Computed values

AM05 predicts that PbSrBaF₆ in No. 44 (remark: doubtful: it includes the strain energy of another functional's geometry) has an E_mix (ref. Ba₂PbF₆ and Sr₂PbF₆, both Immm) of 5.892 meV atom⁻¹.